Computed values

crystal  symmetry  theory  remark  result  lab value
Pt2Pd2Si3Ge  Pm  PET-OMat-S (machine-learned potential)  -  shear modulus (Hill average) 59.55 GPa; Young's modulus (Hill average) 157.7 GPa; Poisson's ratio (Hill average) 0.325; longitudinal speed of sound in a polycrystal 4.762 km/s; transverse speed of sound in a polycrystal 2.427 km/s; elastic Debye temperature 324.0 K  -
Cs2SrSnCl6  P4/mmm  PET-OMAD-S (machine-learned potential)  -  shear modulus (Hill average) 10.43 GPa; Young's modulus (Hill average) 27.24 GPa; elastic constant C11 55.50 GPa; elastic constant C12 7.21 GPa; elastic constant C13 7.57 GPa; elastic constant C33 54.49 GPa  -
In2GaP3  P3m1  PET-MAD-S 1.6 (machine-learned potential)  -  shear modulus (Hill average) 35.69 GPa; Young's modulus (Hill average) 91.19 GPa; elastic constant C11 120.8 GPa; elastic constant C12 44.67 GPa; elastic constant C13 36.14 GPa; elastic constant C33 139.5 GPa  -
W-Mo compound W4Mo3  C2/m  PET-OMat-S (machine-learned potential)  -  shear modulus (Hill average) 131.7 GPa; Young's modulus (Hill average) 340.6 GPa  -
cadmium zinc telluride (Cd2ZnTe3)  P3m1  MACE-MPA-0 (machine-learned potential)  -  shear modulus (Hill average) 13.64 GPa; Young's modulus (Hill average) 36.44 GPa; elastic constant C11 58.20 GPa; elastic constant C12 27.12 GPa; elastic constant C13 23.30 GPa; elastic constant C33 69.27 GPa  -
bcc molybdenum  -  PET-MAD-S 1.6 (machine-learned potential)  -  shear modulus (Hill average) 102.1 GPa; Young's modulus (Hill average) 256.1 GPa; elastic constant C11 309.4 GPa; elastic constant C12 106.3 GPa; elastic constant C44 102.4 GPa; Poisson's ratio (Hill average) 0.255  shear modulus 122.9 GPa (300 K, Hill average from single-crystal stiffnesses), Young's modulus 324 GPa (wire), C11 441 GPa (bcc, single crystal, 300 K, adiabatic), C12 176 GPa (single crystal, 293 K, ultrasonic), C44 110 GPa (single crystal, 293 K, ultrasonic), Poisson's ratio 0.31 (polycrystal, arc-cast)
ordered Cd0.625Zn0.375Te  Cm  PET-OMAD-S (machine-learned potential)  -  shear modulus (Hill average) 16.89 GPa; Young's modulus (Hill average) 44.79 GPa; Poisson's ratio (Hill average) 0.326; longitudinal speed of sound in a polycrystal 3.355 km/s; transverse speed of sound in a polycrystal 1.705 km/s; elastic Debye temperature 179.6 K  -
InGaSb2  P3m1  DFT (PBEsol)  doubtful  shear modulus (Hill average) 22.78 GPa; Young's modulus (Hill average) 58.86 GPa; elastic constant C11 77.48 GPa; elastic constant C12 35.75 GPa; elastic constant C13 25.07 GPa; elastic constant C33 98.62 GPa  -
Zn2GeSiN4  Pc  SevenNet-0 (machine-learned potential)  -  shear modulus (Hill average) 91.69 GPa; Young's modulus (Hill average) 234.4 GPa; Poisson's ratio (Hill average) 0.279; longitudinal speed of sound in a polycrystal 7.467 km/s; transverse speed of sound in a polycrystal 4.137 km/s; elastic Debye temperature 614.4 K  -
Zr2Nb3C2N3  Cm  PET-OMAD-S (machine-learned potential)  -  shear modulus (Hill average) 142.1 GPa; Young's modulus (Hill average) 360.3 GPa  -
gallium(III) antimonide-I  -  DFT (PBE)  -  shear modulus (Hill average) 29.20 GPa; Young's modulus (Hill average) 71.74 GPa; elastic constant C11 71.48 GPa; elastic constant C12 30.31 GPa; elastic constant C44 36.91 GPa; Poisson's ratio (Hill average) 0.229  shear modulus 34 GPa (polycrystal, 298 K), Young's modulus 76 GPa (cubic, 298 K), C11 88.4 GPa (cubic, single crystal), C12 40.4 GPa (cubic, 298 K), C44 43.3 GPa (single crystal, 298 K, adiabatic), Poisson's ratio 0.3 (sphalerite)
tantalum hafnium carbide (Ta6HfC7)  Immm  PET-OMAD-S (machine-learned potential)  -  shear modulus (Hill average) 158.7 GPa; Young's modulus (Hill average) 404.0 GPa; Poisson's ratio (Hill average) 0.273; longitudinal speed of sound in a polycrystal 5.935 km/s; transverse speed of sound in a polycrystal 3.318 km/s; elastic Debye temperature 493.1 K  -